{"compound": "cubic caesium antimonide", "method": "r²SCAN+rVV10", "E_f [eV/atom]": -0.6}
{"compound": "CaHSeI", "space_group": "P3m1, No. 156", "method": "G0W0 from r²SCAN (with r²SCAN's spin-orbit coupling added)", "theoretical direct bandgap Eg,dir (G0W0 with SOC) [eV]": 5.84, "smallest vertical gap minus band gap by single-shot GW including spin-orbit effects [eV]": 0.11}